Compound, Symmetry, System, Method, Result, measured
WO3, P4/nmm, -, DFT-PBEsol, incompressibility 188 GPa, WO3 (P21/c): bulk modulus = 27 GPa
Ge3Si3N8, C2, +1.5% shear strain between [010] and [001], HSE06@PBE, calculated lowest direct bandgap 4.811 eV, -